Calculated properties

Li2PbAl in P4/mmm, #123; PBE; bulk modulus 34 GPa
cubic cesium strontium bromide in Pm-3m, #221; CHGNet 0.3.0 (machine-learned potential); longitudinal speed of sound in a polycrystal 2.328 km/s; transverse speed of sound in a polycrystal 1.084 km/s; elastic Debye temperature 102.6 K